Computed values

Q: What does HSE06 hybrid DFT give for an O vacancy with 2 of its neighboring O swapped for 2 N, near the a-SiO2/a-InGaZnO4 interface (1.3 Å into the amorphous InGaZnO4 from interface 1) (remark: one site in one model; the defect moves or rebonds away from this site; includes a wider rearrangement of the stack; an unsure charge correction; this method missed its lab check)?
A: The +3/+2 trap level above the valence band edge of amorphous InGaZnO4 is 1.49 eV.